Simulation summary

Calculations on Sc3Ir2Ga3 in P-62m with r2SCAN meta-GGA yield an interband ε2 (0.5 eV) of 145, an interband ε2 (0.75 eV) of 86, an interband ε2 (1 eV) of 48, an interband ε2 (1.25 eV) of 35, an interband ε2 (1.5 eV) of 23 and an interband ε2 (2 eV) of 16.

Calculations on In₃Te₄ in R3̄m with r2SCAN+rVV10 yield an interband ε2 (3 eV) of 15 and an interband ε2 (5 eV) of 8.7.

With r2SCAN meta-GGA, we obtain for BaPd₆In₁₂ in R3̄m an interband ε2 (0.5 eV) of 128, an interband ε2 (0.75 eV) of 71, an interband ε2 (1 eV) of 53, an interband ε2 (1.25 eV) of 41, an interband ε2 (1.5 eV) of 29 and an interband ε2 (2 eV) of 21.

With r2SCAN meta-GGA, we obtain for La₄Ir₂In₅ in P2/m an interband ε2 (0.5 eV) of 87, an interband ε2 (0.75 eV) of 54, an interband ε2 (1 eV) of 37, an interband ε2 (1.25 eV) of 28, an interband ε2 (1.5 eV) of 23 and an interband ε2 (2 eV) of 17.

Calculations on Ti₂Rh₅Sn in Pbam with r2SCAN meta-GGA yield an interband ε2 (0.5 eV) of 31, an interband ε2 (0.75 eV) of 27, an interband ε2 (1 eV) of 35, an interband ε2 (1.25 eV) of 32, an interband ε2 (1.5 eV) of 32 and an interband ε2 (2 eV) of 39.

Calculations on ScNiRhIn in F-43m with r2SCAN meta-GGA yield an interband ε2 (0.5 eV) of 29, an interband ε2 (0.75 eV) of 23, an interband ε2 (1 eV) of 20, an interband ε2 (1.25 eV) of 19, an interband ε2 (1.5 eV) of 21 and an interband ε2 (2 eV) of 14.

With r2SCAN meta-GGA, we obtain for La₂Ni₃CuSi₄ in P4̄m2 an interband ε2 (3 eV) of 11 and an interband ε2 (5 eV) of 10.

Calculations on SrYMg2 in P4/mmm with r2SCAN meta-GGA yield an interband ε2 (0.5 eV) of 58, an interband ε2 (0.75 eV) of 41, an interband ε2 (1 eV) of 21, an interband ε2 (1.25 eV) of 18, an interband ε2 (1.5 eV) of 15 and an interband ε2 (2 eV) of 9.3.

With r2SCAN meta-GGA, we obtain for Ca₃Cu₆Zn₂ in Im3̄m an interband ε2 (0.5 eV) of 101, an interband ε2 (0.75 eV) of 47, an interband ε2 (1 eV) of 26, an interband ε2 (1.25 eV) of 20, an interband ε2 (1.5 eV) of 12 and an interband ε2 (2 eV) of 8.6.

With r2SCAN+rVV10, we obtain for SnBi in I4̄m2 an interband ε2 (0.5 eV) of 104, an interband ε2 (0.75 eV) of 67, an interband ε2 (1 eV) of 62, an interband ε2 (1.25 eV) of 38, an interband ε2 (1.5 eV) of 28 and an interband ε2 (2 eV) of 13.

Calculations on NiRh₄Ga₃ in Pmmm with r2SCAN meta-GGA yield an interband ε2 (3 eV) of 15 and an interband ε2 (5 eV) of 5.5.

With r2SCAN meta-GGA, we obtain for Zr3Co3Ga in Cmcm an interband ε2 (3 eV) of 15 and an interband ε2 (5 eV) of 9.1.

With r2SCAN meta-GGA, we obtain for Pd₇InP₂Te₂ in I4/mmm an interband ε2 (3 eV) of 8.4 and an interband ε2 (5 eV) of 4.6.

Calculations on SrIr₂Sb₂ in P2₁/m with r2SCAN meta-GGA yield an interband ε2 (3 eV) of 6.9 and an interband ε2 (5 eV) of 7.7.

With r2SCAN+rVV10, we obtain for Hg₃Te₂Se in Imm2 an interband ε2 (3 eV) of 7.2 and an interband ε2 (5 eV) of 7.3.

Calculations on BaAuGa in P2₁3 with r2SCAN meta-GGA yield an interband ε2 (0.5 eV) of 37, an interband ε2 (0.75 eV) of 27, an interband ε2 (1 eV) of 27, an interband ε2 (1.25 eV) of 33, an interband ε2 (1.5 eV) of 25 and an interband ε2 (2 eV) of 15.

Calculations on Cu4Zn2Ga3 in C2/m with r2SCAN meta-GGA yield an interband ε2 (0.5 eV) of 99, an interband ε2 (0.75 eV) of 55, an interband ε2 (1 eV) of 31, an interband ε2 (1.25 eV) of 23, an interband ε2 (1.5 eV) of 19 and an interband ε2 (2 eV) of 18.

Calculations on Zr₄Ni₂S in C2/m with r2SCAN meta-GGA yield an interband ε2 (0.5 eV) of 46, an interband ε2 (0.75 eV) of 42, an interband ε2 (1 eV) of 41, an interband ε2 (1.25 eV) of 35, an interband ε2 (1.5 eV) of 26 and an interband ε2 (2 eV) of 18.

Calculations on HfRhIr2 in P4/mmm with r2SCAN meta-GGA yield an interband ε2 (0.5 eV) of 37, an interband ε2 (0.75 eV) of 33, an interband ε2 (1 eV) of 43, an interband ε2 (1.25 eV) of 40, an interband ε2 (1.5 eV) of 27 and an interband ε2 (2 eV) of 20.

Calculations on La₄RuBi₂ in I4/mmm with r2SCAN+rVV10 yield an interband ε2 (0.5 eV) of 37, an interband ε2 (0.75 eV) of 25, an interband ε2 (1 eV) of 18, an interband ε2 (1.25 eV) of 12, an interband ε2 (1.5 eV) of 11 and an interband ε2 (2 eV) of 12.

Calculations on NiRh₃Pt₄ in I4/mmm with r2SCAN meta-GGA yield an interband ε2 (0.5 eV) of 180, an interband ε2 (0.75 eV) of 90, an interband ε2 (1 eV) of 57, an interband ε2 (1.25 eV) of 45, an interband ε2 (1.5 eV) of 39 and an interband ε2 (2 eV) of 27.

With r2SCAN meta-GGA, we obtain for ZrPdCu₂ in Pmmn an interband ε2 (0.5 eV) of 65, an interband ε2 (0.75 eV) of 35, an interband ε2 (1 eV) of 25, an interband ε2 (1.25 eV) of 18, an interband ε2 (1.5 eV) of 16 and an interband ε2 (2 eV) of 17.

Calculations on Nb₄AuC₂O in P6̄m2 with r2SCAN meta-GGA yield an interband ε2 (3 eV) of 15 and an interband ε2 (5 eV) of 7.9.

Calculations on Pd6PtBi in P4/mmm with r2SCAN meta-GGA yield an interband ε2 (3 eV) of 14 and an interband ε2 (5 eV) of 5.6.

Calculations on Ca₂Mg₃Zn in P6₃/mmc with r2SCAN meta-GGA yield an interband ε2 (0.5 eV) of 73, an interband ε2 (0.75 eV) of 65, an interband ε2 (1 eV) of 49, an interband ε2 (1.25 eV) of 32, an interband ε2 (1.5 eV) of 24 and an interband ε2 (2 eV) of 9.3.

Calculations on Ni₆Ge₂As in P6̄2m with r2SCAN meta-GGA yield an interband ε2 (0.5 eV) of 24, an interband ε2 (0.75 eV) of 26, an interband ε2 (1 eV) of 34, an interband ε2 (1.25 eV) of 40, an interband ε2 (1.5 eV) of 38 and an interband ε2 (2 eV) of 22.

Calculations on YPt2Zn4 in P42/mnm with r2SCAN meta-GGA yield an interband ε2 (3 eV) of 12 and an interband ε2 (5 eV) of 5.4.

Calculations on ScPTe in Pmmn with r2SCAN+rVV10 yield an interband ε2 (0.5 eV) of 9.2, an interband ε2 (0.75 eV) of 7.9, an interband ε2 (1 eV) of 10, an interband ε2 (1.25 eV) of 8.6, an interband ε2 (1.5 eV) of 5.9 and an interband ε2 (2 eV) of 5.2.

With r2SCAN meta-GGA, we obtain for Zr₆SnBi in Amm2 an interband ε2 (0.5 eV) of 64, an interband ε2 (0.75 eV) of 51, an interband ε2 (1 eV) of 42, an interband ε2 (1.25 eV) of 28, an interband ε2 (1.5 eV) of 25 and an interband ε2 (2 eV) of 22.

With r2SCAN meta-GGA, we obtain for YRhBi in P6̄2m an interband ε2 (0.5 eV) of 28, an interband ε2 (0.75 eV) of 35, an interband ε2 (1 eV) of 18, an interband ε2 (1.25 eV) of 20, an interband ε2 (1.5 eV) of 19 and an interband ε2 (2 eV) of 13.

With r2SCAN meta-GGA, we obtain for Ba4Mg3Ag in P4/mmm an interband ε2 (3 eV) of 7.6 and an interband ε2 (5 eV) of 2.8.

With r2SCAN meta-GGA, we obtain for HfTi3Pd2 in P4mm an interband ε2 (3 eV) of 11 and an interband ε2 (5 eV) of 10.